The reaction Ru(acac)2(CO)2 → Ru(acac)2(CO)* + CO* (Ru(acac)2(CO)2 = bis(acetylacetonato)dicarbonylruthenium) at a full inhibitor layer of aniline (bound by aniline → C6H6N* + ½ H2; 1.9 per nm²), less one molecule per cell, on bare Ru(0001) (1.57 nm² cell, gas at 10 Pa) was studied in transition-state theory on r²SCAN+rVV10 (remark: not checked against measurements; with estimated vibrations), where its Arrhenius activation energy referenced to the adsorbed state at 250 °C equals 0.15 eV, its log₁₀ of the Arrhenius prefactor for the surface reaction starting from the adsorbed state, in s⁻¹, at 250 °C equals 13.1, its common logarithm of the forward reaction rate coefficient (per second, from the adsorbed state) at 250 °C equals 11.7, its log k_b (base 10, backward reaction, s⁻¹) at 250 °C equals 7.3 and its log10 of the reaction probability at 250 °C equals 0.0. The reaction HfCl4 → HfCl3* + Cl* on amorphous Al2O3 with 7.2 F per nm² (1.11 nm² cell, gas at 10 Pa) was studied in transition-state theory on r²SCAN+rVV10 (remark: this method missed its lab check on sticking probabilities; an unconfirmed saddle; includes a rearrangement of the surface; one patch of a glass that a learned potential made; the slab has a lower form; with estimated vibrations), where its Arrhenius activation energy referenced to the adsorbed state at 250 °C equals 0.22 eV, its log₁₀ of the Arrhenius prefactor for the surface reaction starting from the adsorbed state, in s⁻¹, at 250 °C equals 13.0, its common logarithm of the forward reaction rate coefficient (per second, from the adsorbed state) at 250 °C equals 10.8 and its log10(forward TOF / s⁻¹) at 250 °C, without the back reaction equals 4.1. Within transition-state theory on r²SCAN+rVV10, the reaction N-H* + Ru(acac)3 → N-Ru(acac)2* + Hacac (Ru(acac)3 = tris(acetylacetonato)ruthenium) at a full inhibitor layer of acetic acid (bound by AcOH + NH2* → C2H3O2* + NH3; 4.3 per nm²), less one molecule per cell, on amorphous Si₃N₄ film surface with NH₂ and NH site densities of 4.3 and 4.3 nm⁻², respectively (1.16 nm² cell, gas at 10 Pa) (remark: not checked against measurements; from a constrained structure, not a true saddle; its edge-sharing tetrahedra may be unusually reactive; one patch of a glass that a learned potential made; the slab has a lower form; with estimated vibrations) is found to have an Arrhenius activation energy referenced to the adsorbed state at 250 °C of 2.61 eV, a log₁₀ of the Arrhenius prefactor for the surface reaction starting from the adsorbed state, in s⁻¹, at 250 °C of 11.6, a common logarithm of the forward reaction rate coefficient (per second, from the adsorbed state) at 250 °C of -13.5 and a log10 of the reaction probability at 250 °C of -22.6. Within transition-state theory on r²SCAN+rVV10, the reaction RuCp2 → C10H9Ru* + H* (by C-H scission; RuCp2 = bis(cyclopentadienyl)ruthenium) at a full inhibitor layer of acetic acid (bound by AcOH → C2H3O2* + ½ H2; 6.7 per nm²), less one molecule per cell, on bare Cu(111) surface (1.48 nm² cell, gas at 10 Pa) (remark: not checked against measurements; an unconfirmed saddle; the inhibitors move aside, over an unknown barrier; with estimated vibrations) is found to have an Arrhenius activation energy referenced to the adsorbed state at 250 °C of 2.22 eV, a log₁₀ of the Arrhenius prefactor for the surface reaction starting from the adsorbed state, in s⁻¹, at 250 °C of 12.7, a common logarithm of the forward reaction rate coefficient (per second, from the adsorbed state) at 250 °C of -8.7, a log k_b (base 10, backward reaction, s⁻¹) at 250 °C of 9.8 and a log10 of the reaction probability at 250 °C of -19.9. Within transition-state theory on HSE06-D3(BJ)//r²SCAN+rVV10, the reaction O-H* + PH3 → O-PH2* + H2 on amorphous SiO₂ with 4.1 OH/nm² (1.45 nm² cell, gas at 10 Pa) (remark: r2SCAN+rVV10 missed its lab check on sticking probabilities; one patch of a glass that a learned potential made; the slab has a lower form) is found to have an Arrhenius activation energy referenced to the adsorbed state at 250 °C of 2.92 eV, a common logarithm of the forward reaction rate coefficient (per second, from the adsorbed state) at 250 °C of -17.1, a log k_b (base 10, backward reaction, s⁻¹) at 250 °C of -12.7 and a log10 of the reaction probability at 250 °C of -27.6. The reaction Mo(NMe2)4 → C8H23MoN4* + H* (by C-H scission; Mo(NMe2)4 = tetrakis(dimethylamido)molybdenum) at a full inhibitor layer of acetic acid (bound by AcOH → C2H3O2* + ½ H2; 7.4 per nm²) on bare W(110) surface (1.48 nm² cell, gas at 10 Pa) was studied in transition-state theory on rev-vdW-DF2//r²SCAN+rVV10 (remark: not checked against measurements; from a constrained structure, not a true saddle; the inhibitors move aside, over an unknown barrier; with estimated vibrations), where its Arrhenius activation energy referenced to the adsorbed state at 250 °C equals 4.83 eV, its common logarithm of the forward reaction rate coefficient (per second, from the adsorbed state) at 250 °C equals -38.0 and its log10 of the reaction probability at 250 °C equals -53.1. The reaction O-H* + Ru(EtCp)2 → O-Ru(EtCp)* + EtCpH (Ru(EtCp)2 = bis(ethylcyclopentadienyl)ruthenium) at a full inhibitor layer of acetic acid (bound by AcOH + OH* → C2H3O2* + H2O; 6.7 per nm²), less one molecule per cell, on amorphous HfO2 with 6.7 OH per nm² (1.19 nm² cell, gas at 10 Pa) was studied in transition-state theory on optB88-vdW//r²SCAN+rVV10 (remark: not checked against measurements; a surface atom is drawn up, over an unknown barrier; an unconfirmed saddle; one patch of a glass that a learned potential made; with estimated vibrations), where its Arrhenius activation energy referenced to the adsorbed state at 250 °C equals 2.29 eV, its common logarithm of the forward reaction rate coefficient (per second, from the adsorbed state) at 250 °C equals -9.6 and its log10 of the reaction probability at 250 °C equals -21.3. The reaction Mo(CO)6 → Mo(CO)5* + CO* at a full inhibitor layer of bis(dimethylamino)dimethylsilane (bound by SiMe2(NMe2)2 → SiC6H17N2* + ½ H2; 2.0 per nm²) on bare Mo(110) surface (1.54 nm² cell, gas at 10 Pa) was studied in transition-state theory on rev-vdW-DF2//r²SCAN+rVV10 (remark: not checked against measurements; from a constrained structure, not a true saddle; the inhibitors move aside, over an unknown barrier; the top may be a constrained point on the way into the layer; with estimated vibrations), where its Arrhenius activation energy referenced to the adsorbed state at 250 °C equals 0.89 eV, its common logarithm of the forward reaction rate coefficient (per second, from the adsorbed state) at 250 °C equals 2.2, its log k_b (base 10, backward reaction, s⁻¹) at 250 °C equals -17.2 and its log10 of the reaction probability at 250 °C equals -11.1. Within transition-state theory on rev-vdW-DF2//r²SCAN+rVV10, the reaction Si(nPr)Cl3 → SiC3H7Cl2* + Cl* (Si(nPr)Cl3 = trichloro(propyl)silane) on bare TiN(100) (1.16 nm² cell, gas at 10 Pa) (remark: this method missed its lab check on sticking probabilities; its electronic state is in doubt; with estimated vibrations) is found to have an Arrhenius activation energy referenced to the adsorbed state at 250 °C of 1.24 eV, a common logarithm of the forward reaction rate coefficient (per second, from the adsorbed state) at 250 °C of 1.1, a log k_b (base 10, backward reaction, s⁻¹) at 250 °C of -5.4 and a log10 of the reaction probability at 250 °C of -3.0. Within transition-state theory on rev-vdW-DF2//r²SCAN+rVV10, the reaction O-H* + Hf(NMe2)4 → O-Hf(NMe2)3* + HNMe2 (Hf(NMe2)4 = tetrakis(dimethylamido)hafnium) at a full inhibitor layer of pyridine (bound by pyridine + H* → C5H6N*; 1.4 per nm²) on amorphous TiO₂ with 4.1 OH/nm² (1.46 nm² cell, gas at 10 Pa) (remark: not checked against measurements; from a constrained structure, not a true saddle; one patch of a glass that a learned potential made; the reference layer relaxed to a lower form; with estimated vibrations) is found to have an Arrhenius activation energy referenced to the adsorbed state at 250 °C of 0.64 eV, a common logarithm of the forward reaction rate coefficient (per second, from the adsorbed state) at 250 °C of 6.9 and a log10 of the reaction probability at 250 °C of -2.9. The reaction O-H* + HfCl4 → O-HfCl3* + HCl at a full inhibitor layer of (dimethylamino)trimethylsilane (bound by SiMe3(NMe2) + H* → SiC3H9* + C2H7N; 3.4 per nm²) on amorphous InGaZnO₄ with 6.9 OH/nm² (1.16 nm² cell, gas at 10 Pa) was studied in transition-state theory on r²SCAN+rVV10 (remark: not checked against measurements; from a constrained structure, not a true saddle; one patch of a glass that a learned potential made; the slab has a lower form; the true top may be higher; with estimated vibrations), where its Arrhenius activation energy referenced to the adsorbed state at 250 °C equals 1.49 eV, its log₁₀ of the Arrhenius prefactor for the surface reaction starting from the adsorbed state, in s⁻¹, at 250 °C equals 10.6, its common logarithm of the forward reaction rate coefficient (per second, from the adsorbed state) at 250 °C equals -3.8 and its log10 of the reaction probability at 250 °C equals -17.7.